Relaxed structures from a DFT study of these cases:
- N on Si's site with added H near the interface of Si2N2O on Si(001)
- N on Si's site near the interface of Si2N2O on Si(001)

They can include metastable forms and reference structures, such as a clean host or a free molecule. Learned potentials proposed many of the starting structures, and made any amorphous part.

A periodic cell (H8N51O25Si160, charge -2, net moment 1 μB), relaxed in r2SCAN:
244
Lattice="11.5491 0 0 0 11.5491 0 -0.0578 0.2343 28.0609" pbc="T T T"
O 7.356 7.473 0.107
N 11.326 0.229 0.168
N 3.502 3.328 0.359
Si 9.494 3.905 0.724
Si 6.535 11.482 0.675
Si 1.382 0.33 0.893
Si 5.101 3.693 0.925
Si 5.891 7.625 0.87
Si 1.368 7.763 0.915
Si 9.699 0.094 0.984
Si 10.482 7.799 0.992
Si 2.076 4.016 1.143
Si 1.902 9.805 2.039
Si 5.818 1.804 2.109
Si 9.627 5.86 2.076
Si 5.963 9.64 2.097
Si 5.588 5.701 2.187
Si 9.758 9.668 2.245
Si 9.528 2.055 2.252
Si 1.675 2.078 2.415
Si 1.928 5.972 2.366
Si 7.65 5.801 3.441
Si 3.901 9.749 3.38
Si 3.811 1.908 3.49
Si 7.629 1.979 3.594
Si 11.479 5.759 3.591
Si 7.791 9.61 3.564
Si 0.093 9.74 3.611
Si 11.362 2.03 3.744
Si 3.831 5.917 3.693
Si 3.839 3.871 4.875
Si 7.679 3.928 4.898
Si 7.692 7.691 4.899
Si 11.538 7.75 4.9
Si 3.873 7.885 4.914
Si 3.834 11.583 4.889
Si 7.705 11.569 4.911
Si 11.515 0.062 5.014
Si 11.48 3.936 5.049
Si 1.929 0.057 6.297
Si 1.931 3.881 6.274
Si 5.753 3.926 6.252
Si 9.549 3.925 6.341
Si 9.614 7.728 6.282
Si 1.921 7.77 6.259
Si 5.785 7.788 6.287
Si 5.767 11.596 6.258
Si 9.584 11.579 6.34
Si 5.772 1.996 7.611
Si 1.939 5.821 7.607
Si 5.752 5.836 7.633
Si 1.898 9.674 7.647
Si 1.931 1.982 7.654
Si 9.592 1.983 7.669
Si 9.598 5.832 7.692
Si 9.587 9.643 7.673
Si 5.779 9.7 7.655
Si -0.01 1.985 9.002
Si 3.858 2.007 8.993
Si 7.67 1.99 9.016
Si 0.018 5.785 8.994
Si 3.831 5.819 8.991
Si 7.665 5.82 9.033
Si -0.018 9.666 9.019
Si 3.838 9.68 8.991
Si 7.678 9.684 9.047
Si 0.018 7.707 10.339
Si 3.832 7.739 10.336
Si 3.85 11.625 10.324
Si 0.014 3.88 10.413
Si 3.83 3.92 10.384
Si 7.679 3.888 10.418
Si 7.642 7.741 10.383
Si -0.01 11.618 10.36
Si 7.698 11.632 10.385
Si 1.933 0.146 11.682
Si 9.63 0.105 11.738
Si 1.934 7.745 11.718
Si 5.711 7.69 11.742
Si 9.621 7.712 11.654
Si 5.757 11.618 11.702
Si 1.931 3.891 11.805
Si 5.737 3.87 11.763
Si 9.628 3.865 11.776
Si 1.93 9.749 12.95
Si 5.688 9.664 12.986
Si 9.632 9.65 12.958
Si 5.45 1.943 13.107
Si 1.957 5.85 13.128
Si 5.712 5.77 13.146
Si 9.586 5.836 13.074
Si 2.261 1.966 13.183
Si 9.681 1.97 13.223
N 3.868 1.835 13.669
Si 7.664 9.537 14.209
Si 0.02 9.827 14.277
Si 11.517 5.967 14.396
Si 3.777 9.736 14.372
Si 7.597 1.93 14.484
Si 7.671 5.746 14.467
Si 3.838 5.722 14.599
Si 0.174 2.045 14.666
Si 7.639 11.372 15.593
Si 7.6 7.727 15.726
Si 3.778 7.795 15.702
Si -0.002 7.993 15.66
Si 7.772 3.857 15.904
Si 0.071 4.177 15.873
Si 3.822 11.474 15.932
Si 11.472 11.512 15.93
Si 3.716 3.914 16.141
Si 9.566 8.219 16.895
Si 5.834 10.665 16.899
Si 1.866 7.881 17.098
Si 5.648 8.159 17.057
Si 9.374 11.127 17.141
Si 5.815 3.7 17.218
Si 9.742 4.402 17.281
Si 1.852 11.109 17.25
Si 1.872 4.69 17.36
O 9.297 1.004 18.005
N 1.893 9.453 18.004
N 9.107 9.594 18.045
N 1.673 6.355 18.071
N 6.075 2.201 18.272
H 10.061 3.361 18.284
O 1.486 3.558 18.543
Si 9.766 6.576 18.451
O 5.319 7.276 18.451
N 1.922 0.67 18.614
N 6.314 4.701 18.643
Si 6.148 0.504 18.706
N 8.258 7.161 19.086
Si 1.729 2.225 19.407
Si 5.502 5.979 19.422
Si 8.847 1.46 19.478
Si 6.638 3.269 19.497
Si 8.295 8.855 19.461
N 4.852 11.225 19.613
Si 3.309 0.358 19.705
Si 1.098 6.579 19.697
N 10.998 7.051 19.669
Si 1.645 9.47 19.697
N 7.497 0.478 19.874
H 7.911 6.678 19.908
O 6.813 9.386 19.944
N 3.367 2.062 19.979
N 8.238 3.015 19.973
N 4.106 5.151 20.019
O 0.068 9.674 20.057
N 2.09 7.931 20.374
O 10.114 1.174 20.457
N 2.518 10.643 20.618
Si 4.117 3.425 20.663
Si 10.831 8.411 20.724
Si 5.504 10.02 20.738
N 1.327 5.337 20.809
O 6.267 6.483 20.843
N 0.804 2.495 20.95
O 5.708 3.127 20.853
N 9.213 8.797 20.945
Si 2.99 5.484 21.252
N 4.72 8.603 21.447
Si 7.489 0.342 21.583
Si 10.841 2.078 21.591
Si 8.424 3.269 21.678
O 10.035 3.502 21.803
Si 1.335 3.912 21.781
Si 3.068 8.14 21.818
N 3.051 3.887 21.885
N 6.025 11.137 21.992
H 7.684 4.439 22.129
Si 5.903 7.463 22.105
O -0.038 8.205 22.197
Si 2.417 10.786 22.286
N 8.706 10.984 22.346
N 8.027 1.776 22.496
N 3.048 6.592 22.534
Si 8.673 9.3 22.48
N 7.16 8.483 22.762
O 3.605 11.728 22.756
O 1.068 11.421 22.86
N 2.586 9.268 23.004
Si 5.135 0.322 23.22
N 10.744 1.429 23.22
Si 9.127 0.725 23.407
N 5.172 2.033 23.395
H 6.042 2.545 23.374
N 0.803 4.265 23.448
N 5.376 6.393 23.474
H 6.766 8.84 23.632
Si 11.091 8.081 23.752
Si 0.803 1.092 23.89
O 7.944 6.066 23.87
N 10.529 6.502 23.948
N 9.723 9.128 23.923
N 2.197 2.124 23.967
Si 3.771 5.978 23.994
Si 3.872 2.608 24.297
Si 11.315 5.105 24.432
N 3.496 4.316 24.451
Si 6.522 5.972 24.613
Si 1.889 3.676 24.668
Si 2.187 9.369 24.653
Si 9.206 5.945 24.827
N 5.409 11.352 24.82
N 0.871 8.223 24.857
N 8.514 11.571 24.91
N 9.867 4.355 25.022
H 1.77 10.699 24.978
H 5.205 10.409 25.126
O 6.549 4.472 25.231
Si 9.199 10.04 25.283
N 3.203 6.784 25.419
O 0.559 0.727 25.457
O 3.454 9.3 25.747
O 6.432 7.113 25.783
N 0.655 5.545 25.891
Si 1.505 6.989 25.882
N 4.122 2.074 25.97
Si 5.412 0.972 26.069
N 6.856 1.955 26.15
O 8.075 9.195 26.122
O 8.913 6.686 26.247
N 9.784 1.741 26.331
N 1.63 3.248 26.338
O 10.409 10.494 26.285
Si 8.25 0.98 26.371
Si 9.756 3.435 26.449
Si 10.971 0.481 26.545
Si 6.871 3.623 26.6
Si 7.698 7.707 26.609
Si 3.548 7.945 26.655
Si 2.937 2.434 27.143
Si 0.793 4.423 27.263
N 8.365 3.884 27.369
N 1.988 7.676 27.398
O 5.441 11.655 27.461
O 5.776 4.234 27.58
H 10.031 8.175 27.637
N 10.785 3.977 27.699
O 4.715 8.021 27.735
O 2.402 1.012 27.784
N 8.136 0.284 28.005

A periodic cell (H8N51O25Si160, net moment 1 μB), relaxed in r2SCAN:
244
Lattice="11.5491 0 0 0 11.5491 0 -0.0578 0.2343 28.0609" pbc="T T T"
O 7.352 7.474 0.093
N 11.335 0.226 0.166
N 3.513 3.331 0.362
Si 9.501 3.912 0.727
Si 6.548 11.486 0.677
Si 1.392 0.333 0.891
Si 5.112 3.699 0.93
Si 5.896 7.629 0.867
Si 1.379 7.768 0.909
Si 9.711 0.097 0.987
Si 10.49 7.806 0.997
Si 2.087 4.023 1.143
Si 1.919 9.809 2.039
Si 5.834 1.812 2.115
Si 9.642 5.87 2.092
Si 5.983 9.641 2.108
Si 5.606 5.711 2.199
Si 9.544 2.061 2.257
Si 9.777 9.675 2.26
Si 1.689 2.084 2.414
Si 1.946 5.982 2.367
Si 3.918 9.758 3.387
Si 3.825 1.918 3.493
Si 7.67 5.818 3.467
Si 7.647 1.989 3.604
Si 11.501 5.775 3.604
Si 7.811 9.615 3.586
Si 0.119 9.751 3.62
Si 11.381 2.043 3.75
Si 3.846 5.93 3.701
Si 3.854 0.047 4.895
Si 3.858 3.882 4.88
Si 7.703 3.937 4.915
Si 7.724 7.706 4.946
Si 0.025 7.767 4.92
Si 3.895 7.898 4.928
Si 7.729 11.581 4.928
Si -0.006 0.076 5.021
Si 11.508 3.948 5.057
Si 1.954 0.075 6.311
Si 5.784 0.062 6.269
Si 1.957 3.896 6.287
Si 5.77 3.939 6.262
Si 1.955 7.788 6.29
Si 5.796 7.804 6.318
Si 9.669 7.751 6.323
Si 9.582 3.938 6.356
Si 9.617 11.595 6.352
Si 5.793 2.011 7.623
Si 1.974 5.827 7.632
Si 1.957 2 7.671
Si 9.635 1.995 7.687
Si 5.767 5.841 7.655
Si 9.655 5.837 7.719
Si 1.934 9.704 7.675
Si 5.792 9.729 7.682
Si 9.645 9.681 7.714
Si 0.032 2.003 9.041
Si 3.88 2.026 9.015
Si 7.701 2.01 9.012
Si 0.077 5.779 9.043
Si 3.852 5.814 9.038
Si 7.7 5.854 9.023
Si 3.857 9.724 9.046
Si 7.708 9.705 9.047
Si 0.047 9.719 9.081
Si 0.032 7.726 10.348
Si 3.844 7.757 10.348
Si 3.873 0.138 10.398
Si 7.744 0.104 10.376
Si 3.856 3.9 10.448
Si 7.742 3.922 10.386
Si 7.659 7.768 10.382
Si 0.092 0.135 10.459
Si 0.096 3.864 10.491
Si 5.812 0.1 11.717
Si 9.669 0.112 11.737
Si 5.815 3.915 11.742
Si 5.724 7.728 11.74
Si 9.63 7.734 11.654
Si 1.94 7.759 11.714
Si 9.662 3.905 11.78
Si 2.035 0.235 11.887
Si 2.011 3.826 11.969
Si 1.922 9.739 12.971
Si 5.694 9.698 12.998
Si 9.638 9.665 12.96
Si 5.953 2.006 13.067
Si 5.733 5.799 13.13
Si 1.926 5.872 13.13
Si 9.572 5.87 13.081
Si 9.726 1.989 13.174
Si 2.106 1.994 13.658
Si 7.669 9.57 14.205
Si 0.007 9.831 14.294
Si 11.491 5.99 14.404
Si 3.768 9.812 14.365
Si 7.799 1.958 14.517
Si 3.824 5.666 14.524
Si 7.656 5.797 14.487
Si -0.014 2.038 14.742
N 3.274 1.97 15.115
Si 7.626 11.403 15.585
Si 3.753 7.784 15.695
Si 7.57 7.79 15.736
Si 11.512 7.999 15.676
Si 3.62 0.229 15.82
Si 7.78 3.896 15.906
Si 11.494 4.188 15.866
Si 3.659 3.616 15.961
Si 11.38 11.492 15.96
Si 5.721 10.835 16.795
Si 9.534 8.229 16.908
Si 5.587 8.227 17.039
Si 1.846 7.862 17.071
Si 5.818 3.557 17.164
Si 9.312 11.127 17.171
Si 9.686 4.422 17.333
Si 1.764 4.591 17.312
Si 1.771 11.142 17.257
O 9.261 1.025 17.994
N 1.689 6.279 18.008
N 1.923 9.467 17.956
N 9.074 9.594 18.052
N 6.067 2.165 18.259
H 10.047 3.356 18.291
O 5.285 7.293 18.405
O 1.426 3.5 18.512
N 6.19 4.667 18.537
Si 9.745 6.582 18.458
N 1.881 0.66 18.627
Si 6.132 0.478 18.714
N 8.236 7.15 19.091
Si 1.686 2.203 19.436
Si 5.445 5.978 19.373
Si 8.815 1.478 19.474
Si 6.595 3.277 19.468
Si 8.279 8.847 19.473
N 11.011 7.047 19.623
N 4.835 11.208 19.598
Si 3.293 0.345 19.706
Si 1.104 6.544 19.662
Si 1.655 9.455 19.664
N 7.481 0.471 19.861
H 7.886 6.669 19.914
O 6.793 9.386 19.914
N 3.343 2.055 19.955
N 8.193 3.037 19.951
N 4.057 5.147 19.976
O 0.073 9.651 19.999
N 2.097 7.906 20.32
O 10.09 1.194 20.435
Si 4.083 3.424 20.645
N 2.51 10.623 20.603
Si 10.84 8.404 20.703
Si 5.489 10.005 20.74
O 5.678 3.144 20.818
N 1.305 5.319 20.789
O 6.231 6.452 20.788
N 9.221 8.794 20.929
N 0.781 2.49 20.956
Si 2.968 5.478 21.24
N 4.713 8.579 21.42
Si 7.475 0.328 21.578
Si 10.81 2.082 21.593
Si 8.389 3.271 21.672
O 10.001 3.507 21.782
Si 1.316 3.906 21.79
Si 3.061 8.128 21.797
N 3.034 3.882 21.87
N 6.008 11.126 21.98
H 7.643 4.436 22.128
Si 5.895 7.431 22.076
O -0.035 8.2 22.174
Si 2.404 10.776 22.275
N 8.694 10.974 22.334
N 8.013 1.767 22.473
N 3.037 6.583 22.516
Si 8.674 9.289 22.472
N 7.159 8.458 22.716
O 3.595 11.725 22.724
O 1.054 11.423 22.834
N 2.579 9.257 22.98
Si 5.119 0.32 23.213
N 10.728 1.427 23.21
Si 9.115 0.717 23.402
N 5.155 2.033 23.368
H 6.037 2.527 23.41
N 0.792 4.259 23.443
N 5.374 6.374 23.448
H 6.771 8.783 23.604
Si 11.093 8.078 23.739
Si 0.795 1.087 23.881
O 7.941 6.06 23.857
N 10.527 6.501 23.936
N 9.723 9.126 23.909
N 2.188 2.122 23.957
Si 3.766 5.971 23.984
Si 3.865 2.603 24.293
N 3.486 4.312 24.435
Si 11.31 5.106 24.432
Si 6.519 5.967 24.602
Si 2.195 9.361 24.639
Si 1.882 3.674 24.669
Si 9.201 5.945 24.819
N 0.874 8.221 24.841
N 5.402 11.359 24.811
H 1.789 10.701 24.942
N 8.512 11.573 24.904
N 9.865 4.357 25.022
H 5.238 10.408 25.115
O 6.548 4.472 25.23
Si 9.198 10.039 25.275
O 0.556 0.714 25.444
N 3.207 6.786 25.405
O 3.459 9.297 25.732
O 6.424 7.12 25.759
N 0.665 5.539 25.879
Si 1.509 6.989 25.873
N 4.126 2.076 25.964
Si 5.416 0.973 26.07
N 6.861 1.957 26.147
O 8.067 9.197 26.104
O 8.906 6.69 26.235
N 9.792 1.742 26.328
N 1.633 3.244 26.34
O 10.405 10.492 26.28
Si 8.256 0.984 26.371
Si 10.975 0.478 26.542
Si 9.76 3.437 26.451
Si 6.875 3.626 26.603
Si 7.689 7.709 26.594
Si 3.554 7.945 26.647
Si 2.946 2.437 27.144
Si 0.799 4.425 27.263
N 8.369 3.884 27.374
N 1.991 7.677 27.389
O 5.453 11.657 27.462
O 5.785 4.242 27.584
H 10.026 8.179 27.646
N 10.79 3.985 27.7
O 4.713 8.023 27.738
O 2.413 1.014 27.785
N 8.148 0.288 28.008

A periodic cell (H8N51O25Si160, charge -1), relaxed in r2SCAN:
244
Lattice="11.5491 0 0 0 11.5491 0 -0.0578 0.2343 28.0609" pbc="T T T"
O 7.35 7.487 0.086
N 11.329 0.229 0.163
N 3.501 3.321 0.362
Si 9.499 3.911 0.726
Si 6.542 11.482 0.672
Si 1.386 0.325 0.891
Si 5.102 3.69 0.928
Si 5.893 7.627 0.867
Si 1.373 7.757 0.918
Si 9.704 0.088 0.985
Si 10.486 7.791 1.005
Si 2.077 4.011 1.148
Si 5.825 1.799 2.112
Si 9.635 5.852 2.098
Si 5.977 9.631 2.113
Si 1.905 9.793 2.057
Si 5.598 5.697 2.191
Si 9.537 2.049 2.253
Si 9.767 9.66 2.262
Si 1.682 2.067 2.419
Si 1.937 5.965 2.376
Si 3.911 9.727 3.402
Si 3.82 1.889 3.497
Si 7.657 5.781 3.462
Si 7.639 1.962 3.602
Si 11.49 5.742 3.613
Si 7.804 9.583 3.595
Si 0.099 9.715 3.642
Si 3.843 5.899 3.703
Si 11.371 2.009 3.752
Si 3.853 3.849 4.887
Si 7.691 3.904 4.919
Si -0.002 7.718 4.946
Si 7.71 7.654 4.943
Si 3.889 7.854 4.944
Si 3.845 11.566 4.905
Si 7.72 11.555 4.931
Si 11.527 0.046 5.035
Si 11.496 3.91 5.065
Si 1.948 3.845 6.292
Si 5.763 3.893 6.274
Si 1.941 7.728 6.299
Si 5.798 7.746 6.331
Si 1.943 11.582 6.32
Si 5.779 11.573 6.278
Si 9.566 3.885 6.364
Si 9.628 7.669 6.353
Si 9.597 11.559 6.368
Si 5.782 1.97 7.642
Si 1.948 1.954 7.686
Si 9.618 1.96 7.716
Si 1.963 5.763 7.651
Si 5.762 5.781 7.685
Si 1.915 9.645 7.667
Si 9.598 9.621 7.698
Si 5.789 9.676 7.677
Si 9.63 5.742 7.777
Si 3.873 1.955 9.033
Si -0.004 9.64 9.031
Si 3.854 9.658 9.018
Si 0.022 1.939 9.058
Si 7.681 1.956 9.051
Si 0.078 5.682 9.084
Si 3.842 5.743 9.062
Si 7.668 5.73 9.102
Si 7.686 9.664 9.072
Si 0.025 7.667 10.324
Si 3.832 7.703 10.34
Si 7.67 7.698 10.373
Si 0.081 11.569 10.4
Si 3.803 11.59 10.379
Si 7.711 11.613 10.431
Si 3.85 3.827 10.484
Si 7.67 3.793 10.534
Si 0.127 3.77 10.566
Si 5.739 7.62 11.702
Si 9.64 7.69 11.65
Si 1.918 7.779 11.698
Si 5.737 11.563 11.725
Si 9.686 11.632 11.734
Si 1.955 0.344 11.803
Si 9.674 3.835 11.826
Si 5.697 3.719 11.933
Si 2.079 3.757 12.074
Si 9.66 9.631 12.949
Si 1.916 9.821 12.87
Si 5.721 9.579 12.952
Si 5.735 5.738 13.147
Si 9.594 5.832 13.088
Si 1.936 5.897 13.106
Si 9.797 1.938 13.235
Si 5.559 1.73 13.358
Si 2.621 2.482 14.197
Si 7.689 9.507 14.184
Si 3.772 9.661 14.254
Si 0.046 9.847 14.262
N 4.077 1.401 14.378
Si 11.516 6.004 14.409
Si 7.745 1.886 14.524
Si 7.676 5.748 14.485
Si 3.829 5.868 14.521
Si 0.201 2.073 14.809
Si 7.724 11.333 15.576
Si 3.905 11.554 15.585
Si 7.605 7.74 15.734
Si 3.781 7.851 15.708
Si -0.004 8.033 15.666
Si 7.758 3.848 15.906
Si 11.508 4.231 15.908
Si 11.476 11.506 15.949
Si 3.57 4.04 15.989
Si 5.849 10.756 16.806
Si 9.567 8.226 16.904
Si 5.647 8.231 17.034
Si 1.875 7.939 17.075
Si 5.76 3.639 17.151
Si 9.402 11.119 17.163
Si 1.899 11.204 17.175
Si 9.673 4.424 17.343
Si 1.754 4.75 17.341
N 1.992 9.543 17.948
O 9.278 1.023 17.974
N 1.683 6.399 18.051
N 9.113 9.598 18.053
N 6.02 2.205 18.235
H 10.079 3.367 18.297
O 5.301 7.329 18.415
N 1.976 0.734 18.549
O 1.513 3.595 18.518
N 6.203 4.708 18.541
Si 9.751 6.596 18.472
Si 6.135 0.51 18.676
N 8.242 7.179 19.095
Si 8.826 1.498 19.444
Si 1.739 2.266 19.396
Si 6.593 3.301 19.441
Si 5.461 6.015 19.376
Si 8.294 8.875 19.464
Si 1.671 9.524 19.647
N 4.847 11.233 19.57
Si 3.321 0.397 19.689
Si 1.099 6.622 19.688
N 10.998 7.083 19.655
N 7.48 0.509 19.839
N 8.196 3.056 19.917
H 7.887 6.702 19.917
O 6.809 9.416 19.917
N 3.369 2.095 19.98
N 4.073 5.19 19.987
O 0.082 9.695 19.972
N 2.096 7.978 20.335
O 10.096 1.219 20.417
N 2.503 10.701 20.594
Si 4.103 3.469 20.655
Si 10.844 8.459 20.699
Si 5.5 10.042 20.72
O 5.698 3.185 20.815
N 1.314 5.375 20.793
O 6.243 6.493 20.795
N 0.793 2.534 20.918
N 9.226 8.842 20.928
Si 2.975 5.524 21.239
N 4.719 8.623 21.417
Si 7.476 0.371 21.556
Si 10.824 2.117 21.56
Si 8.396 3.304 21.634
O 10.009 3.539 21.747
Si 1.322 3.947 21.771
Si 3.065 8.176 21.8
N 3.039 3.928 21.87
N 6.009 11.17 21.961
H 7.662 4.477 22.087
Si 5.897 7.472 22.075
O -0.029 8.263 22.174
Si 2.408 10.826 22.269
N 8.689 11.015 22.324
N 8.015 1.809 22.453
N 3.04 6.63 22.517
Si 8.672 9.329 22.465
O 3.598 0.221 22.729
N 7.162 8.493 22.722
O 1.055 11.456 22.837
N 2.589 9.308 22.981
Si 5.127 0.356 23.202
N 10.731 1.469 23.187
Si 9.115 0.759 23.384
N 5.159 2.069 23.369
H 6.036 2.571 23.403
N 0.792 4.289 23.43
N 5.375 6.404 23.444
H 6.783 8.809 23.617
Si 11.093 8.113 23.732
O 7.939 6.08 23.847
Si 0.789 1.126 23.872
N 10.529 6.532 23.926
N 9.72 9.159 23.902
N 2.185 2.155 23.951
Si 3.767 6.004 23.98
Si 3.862 2.63 24.292
N 3.487 4.342 24.437
Si 11.311 5.133 24.42
Si 6.518 5.99 24.596
Si 2.192 9.396 24.639
Si 1.88 3.708 24.664
Si 9.202 5.974 24.807
N 0.876 8.247 24.836
N 5.412 11.382 24.797
N 8.515 11.606 24.891
N 9.865 4.386 25.013
H 1.774 10.73 24.954
H 5.251 10.429 25.093
O 6.546 4.497 25.229
Si 9.193 10.07 25.265
O 0.542 0.749 25.433
N 3.206 6.814 25.402
O 3.449 9.325 25.741
O 6.426 7.145 25.752
N 0.671 5.555 25.869
Si 1.508 7.011 25.868
N 4.118 2.084 25.959
Si 5.414 0.987 26.065
N 6.856 1.975 26.146
O 8.064 9.225 26.097
O 8.908 6.719 26.221
N 9.786 1.767 26.331
N 1.631 3.26 26.333
O 10.401 10.516 26.27
Si 8.252 1.004 26.368
Si 9.754 3.463 26.442
Si 10.97 0.502 26.539
Si 6.87 3.643 26.6
Si 7.689 7.735 26.588
Si 3.547 7.967 26.65
Si 2.934 2.437 27.139
Si 0.798 4.438 27.26
N 8.364 3.907 27.367
N 1.985 7.688 27.39
O 5.451 11.661 27.451
O 5.769 4.24 27.579
N 10.785 4.006 27.69
O 4.711 8.031 27.735
H 10.027 8.166 27.652
O 2.397 1.012 27.774
N 8.143 0.29 27.998

A periodic cell (H8N51O25Si160, charge -3), relaxed in r2SCAN:
244
Lattice="11.5491 0 0 0 11.5491 0 -0.0578 0.2343 28.0609" pbc="T T T"
O 7.352 7.494 0.095
N 11.32 0.236 0.16
N 3.49 3.322 0.342
Si 9.488 3.913 0.733
Si 6.546 11.485 0.688
Si 1.375 0.325 0.897
Si 5.087 3.678 0.938
Si 5.89 7.626 0.882
Si 1.355 7.761 0.919
Si 9.695 0.092 0.991
Si 10.483 7.794 1.006
Si 2.077 4.012 1.152
Si 5.807 1.789 2.11
Si 9.63 5.856 2.087
Si 5.95 9.641 2.102
Si 1.887 9.796 2.051
Si 9.529 2.055 2.247
Si 5.601 5.687 2.184
Si 9.747 9.661 2.257
Si 1.675 2.071 2.416
Si 1.922 5.973 2.37
Si 7.649 5.789 3.442
Si 3.896 9.725 3.379
Si 3.807 1.9 3.493
Si 7.626 1.962 3.587
Si 11.475 5.756 3.605
Si 7.781 9.594 3.575
Si 0.079 9.712 3.635
Si 11.359 2.002 3.739
Si 3.834 5.902 3.692
Si 3.833 3.853 4.886
Si 7.674 3.908 4.903
Si 7.69 7.669 4.933
Si 3.874 7.862 4.937
Si 3.831 11.561 4.893
Si 7.701 11.554 4.922
Si 11.509 0.043 5.031
Si 11.526 7.723 4.953
Si 11.478 3.911 5.05
Si 1.925 3.854 6.287
Si 5.749 3.895 6.264
Si 9.546 3.886 6.35
Si 1.926 7.731 6.291
Si 9.598 7.686 6.346
Si 5.779 7.75 6.321
Si 1.928 11.577 6.311
Si 5.76 11.569 6.27
Si 9.578 11.553 6.362
Si 5.763 1.965 7.622
Si 1.93 5.776 7.634
Si 1.924 1.953 7.668
Si 9.591 1.955 7.697
Si 5.75 5.789 7.657
Si 9.586 5.759 7.741
Si 1.902 9.647 7.658
Si 9.582 9.623 7.702
Si 5.772 9.673 7.669
Si -0.006 1.951 9.035
Si 3.853 1.968 9.009
Si 7.657 1.952 9.041
Si 0.024 5.711 9.039
Si 3.826 5.756 9.022
Si -0.01 9.633 9.041
Si 3.836 9.641 9.011
Si 7.637 5.728 9.086
Si 7.664 9.648 9.072
Si 0.007 7.656 10.342
Si 3.831 7.689 10.342
Si 3.844 11.59 10.348
Si 3.826 3.849 10.437
Si 7.648 7.683 10.382
Si -0.001 11.589 10.396
Si 7.682 11.603 10.418
Si 0.051 3.808 10.502
Si 7.627 3.792 10.522
Si 5.721 7.603 11.724
Si 1.921 7.659 11.702
Si 9.619 7.675 11.66
Si 1.945 11.644 11.729
Si 5.735 11.565 11.742
Si 9.625 3.833 11.811
Si 9.626 11.624 11.753
Si 5.653 3.726 11.914
Si 1.995 3.765 11.933
Si 1.91 9.658 12.926
Si 5.697 9.574 12.96
Si 9.627 9.616 12.958
Si 9.584 5.817 13.096
Si 9.684 1.941 13.23
Si 5.71 5.717 13.172
Si 1.962 5.798 13.156
Si 5.436 1.756 13.326
Si 2.258 1.798 13.383
N 3.861 1.343 14.178
Si 7.661 9.514 14.206
Si 3.774 9.638 14.305
Si 0.014 9.802 14.275
Si -0.03 5.954 14.414
Si 7.631 1.908 14.54
Si 7.668 5.747 14.494
Si 3.842 5.735 14.614
Si 0.136 2.014 14.722
Si 3.807 11.609 15.543
Si 7.677 11.352 15.587
Si 7.585 7.741 15.748
Si 3.778 7.792 15.707
Si -0.007 7.987 15.674
Si 7.777 3.866 15.93
Si 0.08 4.174 15.896
Si 11.449 11.482 15.939
Si 3.725 3.956 16.156
Si 5.778 10.811 16.79
Si 9.56 8.218 16.9
Si 5.62 8.237 17.05
Si 1.88 7.926 17.079
Si 5.814 3.752 17.225
Si 9.378 11.117 17.156
Si 1.88 11.21 17.169
Si 9.753 4.402 17.303
Si 1.884 4.732 17.357
N 1.986 9.545 17.945
O 9.298 1.014 17.99
N 1.69 6.399 18.062
N 9.108 9.593 18.053
N 6.062 2.258 18.279
H 10.083 3.365 18.308
Si 9.77 6.586 18.462
O 5.316 7.343 18.45
N 1.98 0.736 18.553
O 1.513 3.614 18.555
N 6.323 4.757 18.641
Si 6.138 0.557 18.678
N 8.265 7.166 19.106
Si 1.756 2.272 19.399
Si 5.504 6.035 19.416
Si 8.849 1.49 19.459
Si 6.644 3.322 19.496
Si 8.301 8.864 19.465
Si 1.676 9.523 19.644
N 4.861 11.248 19.583
Si 3.329 0.398 19.687
Si 1.111 6.618 19.687
N 11.008 7.077 19.661
N 7.493 0.511 19.846
H 7.926 6.688 19.934
O 6.821 9.415 19.929
N 3.387 2.096 19.983
N 8.243 3.046 19.957
N 4.112 5.193 20.008
O 0.087 9.691 19.982
N 2.106 7.981 20.34
O 10.121 1.206 20.433
N 2.51 10.701 20.592
Si 4.129 3.467 20.664
Si 10.851 8.45 20.702
Si 5.514 10.054 20.724
N 1.333 5.378 20.802
O 6.267 6.525 20.837
N 0.815 2.527 20.931
O 5.722 3.183 20.855
N 9.232 8.834 20.934
Si 2.996 5.522 21.243
N 4.727 8.642 21.434
Si 7.493 0.375 21.562
Si 10.851 2.105 21.573
Si 8.434 3.298 21.664
O 10.046 3.531 21.778
Si 1.339 3.947 21.775
Si 3.074 8.179 21.801
N 3.055 3.927 21.873
N 6.027 11.176 21.971
H 7.703 4.475 22.111
Si 5.904 7.498 22.107
O -0.021 8.257 22.177
Si 2.418 10.824 22.267
N 8.71 11.017 22.321
N 8.033 1.807 22.475
N 3.055 6.632 22.519
Si 8.685 9.333 22.469
O 3.612 0.216 22.725
N 7.172 8.511 22.751
O 1.069 11.456 22.841
N 2.59 9.307 22.983
Si 5.137 0.356 23.208
N 10.747 1.457 23.199
Si 9.13 0.752 23.395
N 5.166 2.067 23.379
H 6.041 2.571 23.408
N 0.804 4.294 23.432
N 5.379 6.421 23.465
Si 11.1 8.109 23.735
H 6.81 8.829 23.651
Si 0.803 1.121 23.883
O 7.941 6.079 23.856
N 10.532 6.53 23.926
N 9.732 9.158 23.904
N 2.194 2.155 23.95
Si 3.772 6.006 23.988
Si 3.868 2.629 24.3
N 3.493 4.342 24.441
Si 11.318 5.132 24.423
Si 6.523 5.992 24.61
Si 2.196 9.391 24.641
Si 1.884 3.707 24.668
Si 9.207 5.97 24.811
N 0.882 8.242 24.836
N 5.41 11.377 24.803
N 8.516 11.595 24.889
N 9.87 4.383 25.006
H 1.776 10.723 24.959
H 5.226 10.428 25.1
O 6.537 4.496 25.231
Si 9.202 10.066 25.27
O 0.554 0.744 25.441
N 3.207 6.812 25.406
O 3.458 9.319 25.736
O 6.438 7.143 25.766
N 0.671 5.556 25.872
Si 1.511 7.009 25.877
N 4.113 2.077 25.96
Si 5.415 0.985 26.072
N 6.856 1.972 26.129
O 8.074 9.217 26.096
O 8.916 6.715 26.225
N 9.787 1.765 26.308
N 1.619 3.256 26.326
O 10.414 10.515 26.262
Si 8.252 1.001 26.365
Si 9.752 3.461 26.439
Si 10.971 0.505 26.542
Si 6.865 3.636 26.601
Si 7.701 7.732 26.605
Si 3.549 7.966 26.657
Si 2.924 2.433 27.139
Si 0.793 4.433 27.268
N 8.361 3.904 27.353
N 1.988 7.694 27.39
O 5.458 11.664 27.453
O 5.759 4.214 27.581
N 10.777 4.004 27.686
O 4.722 8.026 27.727
H 10.006 8.184 27.658
O 2.381 1.008 27.766
N 8.145 0.291 27.984
